formula	symmetry	system	method	remark	average electron effective mass [m_0]
Li4Zn4As3P	P-43m	-	RPBE	-	0.06
NaSbO2	C2/c	-	PBE	-	0.48
Ge₂CO₂	I4̄m2, #119	two-dimensional crystal, 1-layer	LDA	-	0.32
Cd6TeSSe4	Cm	-	GLLB-SC	-	0.10
InAl3As4	Cc	-	r2SCAN	doubtful	0.32
Zr₄O₄Te₃S	R3, #146	-	PBE	-	1.27
Na₂TaNbO₆	P4mm, #99	-	PBE	doubtful	0.43
monoclinic GeP	C2/m, #12	-	r2SCAN+D3(BJ)	-	0.41
Pb3Sn2GeP6	P31m	-	PBE+D3(BJ)	-	0.32
Pb2MoWO8	I-4	-	PBEsol	-	1.10
CdCl₂	R3̄m, #166	two-dimensional crystal, 1-layer	r2SCAN+D3(BJ)	-	0.47
CdI2-type HfS₂	-	two-dimensional crystal, 3 monolayers	PBE+D3(BJ)	-	0.44
Ga₂TeSe	Cm, #8	-	PBE+D3(BJ)	-	0.19
Cd₂ZnTe₃	Cmc2₁, #36	-	RPBE	-	0.09
Cd₆S₃TeSe₂	P31m, #157	-	revPBE	-	0.09
AlIn2Ga2Sb5	P1	-	PBE+D3(BJ)	doubtful: the gap is so narrow that the bands may be inverted	0.02
Sb₄S₃Te₃	Cm, #8	-	PBE+D3(BJ)	doubtful: the gap is so narrow that the bands may be inverted	0.20
PbMg2S3O12	P63/m	-	PBE	-	1.60
BiSbSeTe₂	P2/m, #10	two-dimensional crystal, 1-layer	r2SCAN+D3(BJ)	-	0.11
ZrSiGeO₆	P2, #3	-	LDA	-	0.77
Y₃ScSi₆N₈O₆	Cm, #8	-	LDA	-	1.09
ZnI₂O₆	P3, #143	-	PBE+D3	-	0.76
InBr	Cmcm, #63	-	LDA	-	0.17
Al₃InP₂As₂	Fmm2, #42	-	r2SCAN	-	0.32